Calculated properties

[r2SCAN+rVV10] cubic terbium antimonide (space group Fm-3m, #225): density = 7.88 g/cm³, energy above competing phases = -282 meV/atom, states at Fermi level = 0.12 per eV per atom